crystal; method; remark; migration barrier of the Mo self-interstitial [eV]
lattice diffusion of Mo in Mo; r2SCAN+rVV10; "the same calculation in r2SCAN missed its lab check; the saddle lies below the minimum in this method, so it's no true barrier"; -0.02